transition-state theory on ωB97M-V//r2SCAN+rVV10 gives the reaction O-H* + Ru(EtCp)2 → O-Ru(EtCp)* + EtCpH (Ru(EtCp)2 = bis(ethylcyclopentadienyl)ruthenium) at a full inhibitor layer of (dimethylamino)trimethylsilane (bound by SiMe3(NMe2) + H* → SiC3H9* + C2H7N; 2.5 per nm²) on α-cristobalite SiO2(101) with 4.9 single silanols per nm² (1.63 nm² cell, gas at 10 Pa) (remark: not checked against measurements; a higher saddle may lie on the way; with estimated vibrations) an Arrhenius activation energy of the reaction from the adsorbed state at 250 °C of 3.89 eV, a base-10 logarithm of the unimolecular rate constant from the adsorbed state in s⁻¹ at 250 °C of -26.4, a log10 of the reverse rate constant in s⁻¹ at 250 °C of 5.7 and a log10 of the reactive sticking coefficient at 250 °C of -38.8.